Task: estimate the HSE06 result for an yttrium-on-lanthanum substitution (Y_La) in La6RhCo2 (P-31m, no. 162) (substituted fraction x = 1/18).
Answer: density of states within about 0.4 eV of the Fermi level 0.706 states/eV per atom

Task: estimate the rVV10 result for a (110) slab of Nb2RhAu2 (Immm, no. 71) (9.3 Å slab) (remark: doubtful: it includes the strain energy of another functional's geometry).
Answer: surface energy 1.72 J/m2

Task: estimate the r2SCAN+D4 result for the (010) surface of MgZn3SSe3 (Cm) (6.0 Å film).
Answer: ionization energy 6.21 eV

Q: What does HISS give for an atomically thin sheet of BaRh2F12 (P-1, no. 2) (1 layer thick)?
A: The net magnetic moment is 0.27 μB/atom.

Q: What does BLYP+D3(BJ) give for a germanium-on-nitrogen substitution (Ge_N) (next to 1 C) in copper(I) dicyanamide (Cmcm, no. 63) (substituted fraction x = 1/24)?
A: The net spin moment of the cell is 1 μB and the largest spin moment on one atom is 0.309 μB.

Q: What does HSE12s give for the (100) surface of Ga4Al2AsSb5 (C2) (12.8 Å film)?
A: The calculated smallest direct gap is 1.156 eV.

Q: What does r2SCAN give for a tin-on-gallium substitution (Sn_Ga) in Mg2Rh5GaB2 (P4/mbm, no. 127) (substituted fraction x = 1/4)?
A: The density of states within about 0.4 eV of the Fermi level is 0.251 states/eV per atom.

Task: estimate the HSE06 result for SrAgIn (P-62m, no. 189).
Answer: density of states within about 0.2 eV of the Fermi level 0.515 states/eV per atom

Task: estimate the r2SCAN result for a neutral vacant selenium site (Va_Se) (next to 3 Ge) in Ge2SbSe3 (P-1, no. 2) (36-atom simulation cell, with respect to the elemental phases) (remark: doubtful: it includes the strain energy of another functional's geometry).
Answer: formation energy 1.51 eV

Task: estimate the MS0 result for a (110) slab of NbAuAl (I4mm, no. 107) (8.4 Å slab) (remark: doubtful: it includes the strain energy of another functional's geometry).
Answer: surface energy 1.65 J/m2

Task: estimate the SevenNet-0 (machine-learned potential) result for CsLiTeCl6 (P312, no. 149).
Answer: lowest optical phonon at the zone centre (negative if imaginary) 34.66 cm⁻¹

Task: estimate the PBEsol result for Nb4VC5 (C2/m).
Answer: density of states within about 0.4 eV of the Fermi level 0.418 states/eV per atom

Q: What does r2SCAN+D3(BJ)-ATM give for Ga3Al5P8 (Amm2)?
A: The calculated widest gap near the Fermi level is 1.869 eV and the calculated gap between filled and empty levels is 1.869 eV.

Task: estimate the r2SCAN+D3(BJ)-ATM result for a neutral vacant chlorine site (Va_Cl) in a sheet of AgBrCl (36-site supercell).
Answer: density of states within about 0.4 eV of the Fermi level 0.749 states/eV per atom

Task: estimate the HSE06 result for a neutral gold-on-palladium antisite (Au_Pd) in Pd3Au3Ag (P63/m, no. 176) (28-atom simulation cell, with respect to the elemental phases) (remark: doubtful: it includes the strain energy of another functional's geometry).
Answer: formation energy -0.01 eV

Task: estimate the HSE06 result for Zr3Fe4In (C2/m, no. 12).
Answer: volume 15.3 Å³/atom

Task: estimate the PBEsol result for CoAuSn6 (R-3) (remark: without LO-TO splitting).
Answer: highest zone-center phonon frequency 252 cm-1

Task: estimate the PBEsol result for a neutral vacant chlorine site (Va_Cl) in Rb2PdF2Cl2 (Pmm2, no. 25) (28-atom simulation cell, with respect to the elemental phases).
Answer: formation energy 2.55 eV

Task: estimate the r2SCAN+rVV10 result for chalcopyrite In0.5Ga0.5Sb.
Answer: calculated smallest direct gap 0.182 eV
As measured, In0.5Ga0.5Sb (alloy, F-43m) has a band gap of 0.34 eV.

Task: estimate the PBEsol result for Ge substituting for Bi in Bi6MoO12 (R-3) (1 in 18).
Answer: net spin moment of the cell 1 μB and largest spin moment on one atom 0.226 μB

Task: estimate the r2SCAN result for a film, in (001) orientation, of NiCu3 (~13 Å thick ({10-10} of the parent hexagonal lattice), outermost Cu replaced by Ag).
Answer: work function 4.48 eV

Task: estimate the LDA result for Sc8P3S4 (C2/m, no. 12).
Answer: density of states within about 0.4 eV of the Fermi level 0.430 states/eV per atom

Q: What does HISS give for an atomically thin sheet of lead monoxide (P63mc, no. 186) (2-layer stack)?
A: The mean electron effective mass is 0.57 m_e.

Q: What does vdW-DF-C09 give for a tin-on-antimony substitution (Sn_Sb) (site 2 of 3) in La2AuSb4 (P-4m2, no. 115) (doped with 6.25% tin)?
A: The density of states within about 0.4 eV of the Fermi level is 0.460 states/eV per atom.

Q: What does PBEsol give for Zr3PtPd2Zn3 (P-62m)?
A: The volume is 16.9 Å³/atom.

Task: estimate the HSE06 result for a neutral vacant platinum site (Va_Pt) (next to 4 Au and 8 Pt) in Pt3Au (Pmmm, no. 47) (32-site supercell).
Answer: density of states within about 0.4 eV of the Fermi level 0.870 states/eV per atom

Q: What does MS-PBEl give for TaPt2 (Cmcm, no. 63)?
A: The density of states within about 0.2 eV of the Fermi level is 0.370 states/eV per atom.

Task: estimate the r2SCAN result for a neutral zinc-on-platinum antisite (Zn_Pt) in PtZn7 (Fm-3m, no. 225) (32-atom supercell, Zn-rich conditions).
Answer: formation energy 0.44 eV

Task: estimate the r2SCAN+rVV10 result for a cadmium-on-gallium substitution (Cd_Ga) (site 2 of 2) in beta-digallium triselenide (Cc, no. 9) (substituted fraction x = 1/20).
Answer: calculated widest gap near the Fermi level 1.431 eV and calculated gap between filled and empty levels 0.000 eV
Measurements on undoped Ga2Se3 (β, Cc) find a band gap of 2.04 eV (77 K, indirect, electroabsorption).

Task: estimate the PBEsol result for a neutral vacant zinc site (Va_Zn) in ordered Mg0.8Zn0.2Rh (P4/mmm, no. 123) (40-site supercell).
Answer: density of states within about 0.4 eV of the Fermi level 0.918 states/eV per atom

Task: estimate the r2SCAN result for the (010) surface of Sc2Fe2CSn2 (C2/m) (8.4 Å film).
Answer: surface energy 1.50 J/m2

Q: What does HSE06+D3(BJ) give for a neutral gallium-on-indium antisite (Ga_In) (site 5 of 5) in ordered In0.625Ga0.375Te0.25Se0.75 (P3m1, no. 156) (48-site supercell)?
A: The calculated widest gap near the Fermi level is 0.722 eV and the calculated gap between filled and empty levels is 0.722 eV.